DFT results

With r2SCAN, we obtain for Sm4Ru7Ge6 (space group Im-3m) (elements: metals) a formation energy of the most stable exchange antisite pair of 1.43 eV.